TiV2Ir (110) (#40), 9.8-Å-thick slab | r2SCAN | work function: 4.06 eV
Ca2MgNi2 (100) (#71), 6.2-Å-thick slab | OFR2 | work function: 3.27 eV
LaPd2GeSb (P4/nmm), (110) surface, 8.9 Å film | LDA | work function: 4.31 eV
VMo3 (Fm-3m), (110) surface, 8.7 Å film | LDA | work function: 4.86 eV
Ti2Fe (I4/mmm), (110) surface, 8.3 Å film | HSE06 | work function: 4.15 eV
Hf2ZrCN2 (010) (#71), 11.4-Å-thick slab | optPBE-vdW | work function: 2.76 eV
PtPd4Bi (100) (#12), 9.3-Å-thick slab | MS0 | work function: 4.81 eV
Ta3WRu2, thin (101)-oriented layer, ~9 Å slab cut parallel to {310} of the cubic parent structure, with Co occupying the outermost Ru sites | HSE03 (remark: doubtful) | work function: 4.52 eV
CaMgIn (100) (#129), 17.8-Å-thick slab | BEEF-vdW | work function: 3.53 eV
TiNb2C (P63/mmc), (10-10) surface, 10.6 Å film | HISS | work function: 3.25 eV
Sc2GeN (11-20) (#194), 8.0-Å-thick slab | PBEsol | work function: 2.92 eV
Ni2Ga2Al, (11-20) film, about 8 Å thick (on the ordered crystal's own axes), with In for the outermost Al | PBEsol | work function: 4.60 eV
CaTl3 (111) (#221), 11.0-Å-thick slab | r²SCAN+SOC | work function: 3.64 eV
TiRuFeAl (110) (#216), 8.4-Å-thick slab | LDA | work function: 4.59 eV
SrAu3Si2 (C2/m), (100) surface, 7.3 Å film | r²SCAN+D3(BJ)-ATM+SOC | work function: 3.41 eV
Sc3SeS2 (001) (#71), 5.6-Å-thick slab | HSE06 | work function: 2.65 eV
ZrTiSe2Te2, two-dimensional crystal | HSE06 | work function: 5.02 eV
V3Cu (Cmmm), (010) surface, 3.9 Å film | PBEsol | work function: 4.36 eV
Hf2IrAl3 (10-10) (#194), 13.5-Å-thick slab | N12 | work function: 3.58 eV
Ta5Te2 (#139), two-dimensional crystal, 1L | r²SCAN+D3(BJ)-ATM | work function: 3.81 eV
Nb3Al2C (001) (#213), 7.1-Å-thick slab | MVS | work function: 3.94 eV
Ta2CSb2 (#166), two-dimensional crystal, 2L | rVV10 (remark: doubtful) | work function: 4.47 eV
BaCu2Ga5 (Immm), (010) surface, 7.1 Å film | r²SCAN+SOC (remark: doubtful) | work function: 3.65 eV
Sc2PdSi2 (100) (#127), 6.3-Å-thick slab | r²SCAN+D3(BJ) | work function: 3.73 eV
MgLaAu2Zn2 (10-10) (#164), 11.6-Å-thick slab | r2SCAN | work function: 4.23 eV
CaScPt2Al (100) (#119), 8.3-Å-thick slab | HSEsol | work function: 3.42 eV
MgLaAg2 (11-20) (#194), 9.6-Å-thick slab | r2SCAN | work function: 3.30 eV
Ta7Se12 (C2/m), sheet, 1 layer | rev-vdW-DF2 | work function: 5.43 eV
NiAg8 (110) (#139), 6.0-Å-thick slab | r2SCAN | work function: 4.27 eV
TiTa5W6 (Immm), (001) surface, 20.3 Å film | TM | work function: 4.92 eV
V5Cr4Zn (110) (#123), 4.1-Å-thick slab | HISS | work function: 4.59 eV
Ag2CuInSe4 (I-42m), (100) surface, 7.1 Å film | r²SCAN+SOC | work function: 5.60 eV